Cu1 Nb1 Ni1 Zn1 (F-43m, #216) | r²SCAN | color coordinate L* 77 | a* value 2 | CIE 1976 b* coordinate -1 | C* (CIELAB color) 2
Heusler TmAu₂In | r²SCAN | average Bader charge of Tm 1.72 e | average Bader charge of Au -1.09 e | average Bader charge of In 0.46 e
Cs3 Cu2 F9 Hg1 (P-3m1, #164) | HSE06 | theoretical smallest valence-to-conduction band separation at the same k-point 3.05 eV
Li6Mn2O7 (P-1) | r2SCAN+U | CBM effective mass 9.30 m_e
C2 Ge1 Ti4 Zn1 (P-6m2, #187) | r²SCAN | volume per atom 13.5 Å^3/atom
Ag1 Pt2 V1 (P4/mmm, #123) | r²SCAN | color coordinate L* 84 | a* value -3 | CIE 1976 b* coordinate 3 | C* (CIELAB color) 4
Li2 Pd5 Sn1 (I4/mmm, #139) | r²SCAN | absorption cross section per unit volume of a small sphere in water from 400 to 700 nm 19 μm²/μm³ | absorption cross section per unit volume of a small sphere in water from 700 to 1350 nm 5.7 μm²/μm³
Nb6 Sb1 Sn1 (Amm2, #38) | r²SCAN | optical reflectivity R at 450 nm 52 % | optical reflectivity R at 550 nm 54 % | optical reflectivity R at 633 nm 56 % | optical reflectivity R at 650 nm 57 %
NiC6N2H4Br2 (Pmc21) | r2SCAN+rVV10 shifted to the HSE06 gap | refractive index at 589 nm for light polarized along a 1.82 | refractive index at 589 nm for light polarized along b 2.02 | index of refraction for c-polarized light (589 nm) 2.13
Al1 In1 Se4 Zn1 (I-4, #82) | HSE06 | theoretical smallest valence-to-conduction band separation at the same k-point 2.35 eV | bandgap calculated with spin–orbit coupling (SOC) 2.22 eV | theoretical direct band gap with SOC 2.22 eV
Cr1 S4 Ti2 (C2/m, #12) | r²SCAN | shortest Ti–S bond length 2.42 angstrom | shortest Cr–S bond length 2.43 angstrom
C₂₄H₄₂Br₂N₂S₂Si₂ (P-1, #2) | r2SCAN+rVV10 | number of electrons in occupied 2p states per N atom 3.5 | occupied N 2p band centre relative to the VBM -3.89 eV | number of electrons in occupied 1s states per H atom 0.7 | occupied H 1s band centre relative to the VBM -4.51 eV | number of electrons in occupied 3p states per Si atom 1.7 | occupied Si 3p band centre relative to the VBM -3.23 eV
Bi5 Hf1 Y3 (P6₃/mcm, #193) | r2SCAN+rVV10 | EF-referenced center of mass of the occupied Bi 6p partial DOS -2.81 eV
Li2MnCl6 (P21/c) | r2SCAN+U | width of the fully spin-polarized energy window below the VBM 0.01 eV | energy of the other spin channel's band edge above the conduction band minimum 1.80 eV
TlVO2F2 (P21/m) | r²SCAN | ΔHf -2.45 eV per atom
Bi5 S7 (C2/m, #12) | r2SCAN+rVV10 | spectral extent of optical hyperbolicity 0.00 eV | mean interband ε″ (800–2500 nm) 8.7
Ce1 F6 Na1 Rb1 (P-31c, #163) | r²SCAN | hole effective mass in the ab plane 20 m_e | effective hole mass along the crystallographic c axis 42 m_e
BaPd2As (I41/amd) | r2SCAN+rVV10 | color coordinate L* 68 | a* value 2 | CIE 1976 b* coordinate 2 | C* (CIELAB color) 3
Al2 Ca5 Sn1 (I4/mcm, #140) | r²SCAN | number of electrons in occupied 3p states per Al atom 3.3 | EF-referenced center of mass of the occupied Al 3p partial DOS -1.33 eV | number of electrons in occupied 5s states per Sn atom 1.7 | EF-referenced center of mass of the occupied Sn 5s partial DOS -7.04 eV | number of electrons in occupied 5p states per Sn atom 4.3 | EF-referenced center of mass of the occupied Sn 5p partial DOS -1.57 eV
MnPd5Ge (P4/mmm) | r²SCAN | volume per atom 15.5 Å^3/atom
NiCrO₄ (nickel(II) chromate) (Cmcm, #63) | r2SCAN+U | a-axis hole mass mh,a 2.1 m_e | hole effective mass along b 2.5 m_e | effective hole mass along the crystallographic c axis 2.8 m_e
Mg1 O15 V6 (Cm, #8) | r2SCAN+U | average Bader charge of Mg 1.80 e | average Bader charge of V 2.28 e | average Bader charge of O -1.03 e
Mg2InIrO6 (R3) | r²SCAN | elastic stiffness constant C15 -0.2 GPa
Cs2NaNpBr6 (Fm-3m) | r2SCAN+rVV10 | on-site magnetic moment m_Np 3.73 μB
Ca2LaPt2 (P21/m) | r²SCAN | ΔHf -0.93 eV per atom
Rh1 Si1 Y1 (P4/nmm, #129) | r²SCAN | shortest Rh–Si bond length 2.44 angstrom | shortest Y–Si bond length 3.00 angstrom
Al1 Fe2 Ga1 Rh2 Zr2 (P-4m2, #115) | r²SCAN | number of electrons in occupied 4d states per Zr atom 3.1 | EF-referenced center of mass of the occupied Zr 4d partial DOS -2.65 eV | number of electrons in occupied 3d states per Fe atom 6.8 | EF-referenced center of mass of the occupied Fe 3d partial DOS -2.22 eV | number of electrons in occupied 4d states per Rh atom 8.3 | EF-referenced center of mass of the occupied Rh 4d partial DOS -3.02 eV
Cs₂V₂O₆·H₂O (Pbcm, #57) | HSE06 | theoretical smallest valence-to-conduction band separation at the same k-point 4.70 eV | bandgap calculated with spin–orbit coupling (SOC) 4.70 eV
Ni1 S4 V2 (C2/m, #12) | HSE06 | maximum hole effective mass over all directions 1.4 m_e | mh* (DOS) 0.62 m_e | VB effective density of states at 300 K 1.2e+19 cm⁻³
Cd1 Cs3 F9 Mg2 (P-3m1, #164) | r²SCAN | theoretical Eg 6.08 eV
SrHf4N6 (Cmcm) | r2SCAN with spin–orbit coupling | spin-splitting energy ΔE (VB) 0.00 meV | spin-splitting coefficient αVB 0.00 eV Å | conduction-band spin splitting 0.00 meV | spin-splitting coefficient αCB 0.00 eV Å
Al3 Sc1 Th2 (P6₃/mmc, #194) | r²SCAN | DOS at EF 0.44 per eV per atom